Within r²SCAN+rVV10, the band of the Si-O stretch of OH bonded to Ir and Si (one mode per cell) at the reacting site after the step O-H* + Ir(EtCp)(cod) → O-Ir(cod)* + EtCpH (cod = 1,5-cyclooctadiene) on α-cristobalite SiO2(101) with 4.9 single silanols per nm² (1.6 nm² cell) (remark: the product may have lower forms) is found to have a mean length of the bonds involved in the stretch of 1.666 Å, an interatomic force constant along the bond axis, from the Cartesian Hessian of 20.2 eV/Å² and a weight of the assigned motion in the band of 64 %.